First-principles data

We ran r2SCAN on an additional S atom in a-WN (in one cell, at the highest saddle of the easiest endless path, with nearby atoms N 2.31, W 2.33, W 2.36, N 2.39, W 2.42, N 2.57, N 2.59, W 2.64, W 2.84 Å away) (remark: a learned potential made the glass) and found that its imaginary wavenumber of S with the host held fixed, lowest of its three modes is 42 1/cm, its middle of the three S normal-mode frequencies in a rigid host is 349 1/cm and its S vib. freq. (highest of 3, fixed host) is 436 1/cm.